Computed values

Si(110)/SiO2 interface, Si dangling bond (backed by three Si, a centre of the Pb family) near the interface, 0.7 Å into the Si from interface 2, total charge 0, reaction: Si• + HF → Si-F + H; RPBE (remark: one path at one site in one model; the released atom ends up bonded, not free; an end point may not be fully relaxed; more than one step, with one saddle converged; not checked against measurements); reverse barrier 0.93 eV
gaseous GaMe2(NH3), name: amminedimethylgallium; binary-encounter-Bethe (BEB) theory on Hartree-Fock orbitals with an ωB97M-V threshold (remark: not checked against measurements); total electron-impact ionization cross section at 8 eV 0.586 Å²; total electron-impact ionization cross section at 10 eV 1.12 Å²; total electron-impact ionization cross section at 12 eV 1.80 Å²; total electron-impact ionization cross section at 15 eV 3.08 Å²; total electron-impact ionization cross section at 20 eV 5.78 Å²; total electron-impact ionization cross section at 30 eV 9.51 Å²